DFT results

crystal; symmetry; case; method; deformation potential constant for holes [eV]
monoclinic Co2Ge5Li3Ni3ScTi4; No. 5; temperature: 600, bands: hse06, carriers: holes, doping: 21; strained cells' levels (r2SCAN, without spin-orbit coupling); 1.3